DFT results

Zn$_{3}$Ca [Pnma, #62] | DFT (r2SCAN) | imaginary part of the interband dielectric function at 0.5 eV: 113 | imaginary part of the interband dielectric function at 0.75 eV: 65 | imaginary part of the interband dielectric function at 1 eV: 39 | imaginary part of the interband dielectric function at 1.25 eV: 24 | imaginary part of the interband dielectric function at 1.5 eV: 16 | imaginary part of the interband dielectric function at 2 eV: 17
L12 Ni$_{3}$Ge [Pm-3m, #221] | DFT (r2SCAN) | imaginary part of the interband dielectric function at 0.5 eV: 24 | imaginary part of the interband dielectric function at 0.75 eV: 40 | imaginary part of the interband dielectric function at 1 eV: 67 | imaginary part of the interband dielectric function at 1.25 eV: 84 | imaginary part of the interband dielectric function at 1.5 eV: 57 | imaginary part of the interband dielectric function at 2 eV: 27
TiRh5Zn4 [P4/mmm] | DFT (r2SCAN) | imaginary part of the interband dielectric function at 0.5 eV: 66 | imaginary part of the interband dielectric function at 0.75 eV: 39 | imaginary part of the interband dielectric function at 1 eV: 26 | imaginary part of the interband dielectric function at 1.25 eV: 19 | imaginary part of the interband dielectric function at 1.5 eV: 18 | imaginary part of the interband dielectric function at 2 eV: 18
Sc$_{4}$NIBr$_{4}$ [C2/m, #12] | r²SCAN+rVV10 | imaginary part of the interband dielectric function at 3 eV: 2.5 | imaginary part of the interband dielectric function at 5 eV: 2.7
AlNb$_{4}$C$_{3}$ MAX phase | DFT (r2SCAN) | imaginary part of the interband dielectric function at 0.5 eV: 39 | imaginary part of the interband dielectric function at 0.75 eV: 18 | imaginary part of the interband dielectric function at 1 eV: 10 | imaginary part of the interband dielectric function at 1.25 eV: 14 | imaginary part of the interband dielectric function at 1.5 eV: 32 | imaginary part of the interband dielectric function at 2 eV: 36
Bi$_{3}$In$_{3}$Sr$_{2}$ [Pmmm, #47] | r²SCAN+rVV10 | imaginary part of the interband dielectric function at 3 eV: 7.4 | imaginary part of the interband dielectric function at 5 eV: 4.5
RuCoScP$_{2}$ [I-4m2, #119] | DFT (r2SCAN) | imaginary part of the interband dielectric function at 0.5 eV: 29 | imaginary part of the interband dielectric function at 0.75 eV: 31 | imaginary part of the interband dielectric function at 1 eV: 37 | imaginary part of the interband dielectric function at 1.25 eV: 29 | imaginary part of the interband dielectric function at 1.5 eV: 23 | imaginary part of the interband dielectric function at 2 eV: 16
LaCu2 [I41/amd] | DFT (r2SCAN) | imaginary part of the interband dielectric function at 0.5 eV: 86 | imaginary part of the interband dielectric function at 0.75 eV: 54 | imaginary part of the interband dielectric function at 1 eV: 35 | imaginary part of the interband dielectric function at 1.25 eV: 29 | imaginary part of the interband dielectric function at 1.5 eV: 27 | imaginary part of the interband dielectric function at 2 eV: 13
LaNi6Cu6 [Immm] | DFT (r2SCAN) | imaginary part of the interband dielectric function at 3 eV: 14 | imaginary part of the interband dielectric function at 5 eV: 7.2
Pt$_{3}$BiO$_{6}$ [Cmmm, #65] | DFT (r2SCAN) | imaginary part of the interband dielectric function at 0.5 eV: 9.6 | imaginary part of the interband dielectric function at 0.75 eV: 12 | imaginary part of the interband dielectric function at 1 eV: 7.1 | imaginary part of the interband dielectric function at 1.25 eV: 4.5 | imaginary part of the interband dielectric function at 1.5 eV: 2.3 | imaginary part of the interband dielectric function at 2 eV: 5.6
IrNi$_{2}$Co$_{2}$ [C2/m, #12] | DFT (r2SCAN) | imaginary part of the interband dielectric function at 0.5 eV: 121 | imaginary part of the interband dielectric function at 0.75 eV: 73 | imaginary part of the interband dielectric function at 1 eV: 55 | imaginary part of the interband dielectric function at 1.25 eV: 46 | imaginary part of the interband dielectric function at 1.5 eV: 35 | imaginary part of the interband dielectric function at 2 eV: 27
RhCuAl2 [P4/mmm] | DFT (r2SCAN) | imaginary part of the interband dielectric function at 3 eV: 11 | imaginary part of the interband dielectric function at 5 eV: 7.7
In$_{8}$Ni$_{3}$La$_{3}$ [C2/m, #12] | DFT (r2SCAN) | imaginary part of the interband dielectric function at 3 eV: 16 | imaginary part of the interband dielectric function at 5 eV: 7.7
CrVB$_{4}$ [P6/mmm, #191] | DFT (r2SCAN) | imaginary part of the interband dielectric function at 3 eV: 13 | imaginary part of the interband dielectric function at 5 eV: 7.9
GaCu$_{5}$Ge [Cmcm, #63] | DFT (r2SCAN) | imaginary part of the interband dielectric function at 0.5 eV: 106 | imaginary part of the interband dielectric function at 0.75 eV: 54 | imaginary part of the interband dielectric function at 1 eV: 28 | imaginary part of the interband dielectric function at 1.25 eV: 18 | imaginary part of the interband dielectric function at 1.5 eV: 17 | imaginary part of the interband dielectric function at 2 eV: 13
InAgPdSr [R3m, #160] | DFT (r2SCAN) | imaginary part of the interband dielectric function at 0.5 eV: 56 | imaginary part of the interband dielectric function at 0.75 eV: 16 | imaginary part of the interband dielectric function at 1 eV: 13 | imaginary part of the interband dielectric function at 1.25 eV: 7.6 | imaginary part of the interband dielectric function at 1.5 eV: 5.0 | imaginary part of the interband dielectric function at 2 eV: 3.1
AlNi$_{3}$B [P6$_{3}$/mmc, #194] | DFT (r2SCAN) | imaginary part of the interband dielectric function at 0.5 eV: 51 | imaginary part of the interband dielectric function at 0.75 eV: 38 | imaginary part of the interband dielectric function at 1 eV: 39 | imaginary part of the interband dielectric function at 1.25 eV: 29 | imaginary part of the interband dielectric function at 1.5 eV: 16 | imaginary part of the interband dielectric function at 2 eV: 7.8
Al$_{6}$IrSi$_{2}$ [P-62m, #189] | DFT (r2SCAN) | imaginary part of the interband dielectric function at 3 eV: 29 | imaginary part of the interband dielectric function at 5 eV: 6.5
Rh$_{2}$VCa [P4/mmm, #123] | DFT (r2SCAN) | imaginary part of the interband dielectric function at 3 eV: 20 | imaginary part of the interband dielectric function at 5 eV: 7.4
InAu$_{8}$Mg$_{2}$ [Immm, #71] | DFT (r2SCAN) | imaginary part of the interband dielectric function at 0.5 eV: 92 | imaginary part of the interband dielectric function at 0.75 eV: 101 | imaginary part of the interband dielectric function at 1 eV: 52 | imaginary part of the interband dielectric function at 1.25 eV: 33 | imaginary part of the interband dielectric function at 1.5 eV: 21 | imaginary part of the interband dielectric function at 2 eV: 12
CaAg2Zn2 [I4/mmm] | DFT (r2SCAN) | imaginary part of the interband dielectric function at 3 eV: 2.2 | imaginary part of the interband dielectric function at 5 eV: 4.2
Mg4Pd5Bi [P4/mmm] | DFT (r2SCAN) | imaginary part of the interband dielectric function at 0.5 eV: 84 | imaginary part of the interband dielectric function at 0.75 eV: 37 | imaginary part of the interband dielectric function at 1 eV: 25 | imaginary part of the interband dielectric function at 1.25 eV: 20 | imaginary part of the interband dielectric function at 1.5 eV: 18 | imaginary part of the interband dielectric function at 2 eV: 12
Pd$_{8}$TeSe$_{2}$ [C2/m, #12] | DFT (r2SCAN) | imaginary part of the interband dielectric function at 3 eV: 13 | imaginary part of the interband dielectric function at 5 eV: 5.5
Sc4AsTe3 [Cmmm] | DFT (r2SCAN) | imaginary part of the interband dielectric function at 3 eV: 5.6 | imaginary part of the interband dielectric function at 5 eV: 9.0